DFT results

A molybdenum interstitial defect (Mo(i)) in alpha-GaN (charge +3, spin 3/2, about Cs symmetry, nucleus: Ga with 4 N at 1.81 to 2.07 Å and 1 Mo at 2.44 Å, 2.44 Å from the atom with the most spin, mean of 2 alike) was studied in DFT-HSE06 (remark: the isotropic part lacks core polarization), where its A_iso(⁶⁹Ga) equals -32.7 MHz and its ⁶⁹Ga anisotropic hyperfine parameter b (A∥ = a + 2b) equals 2.67 MHz.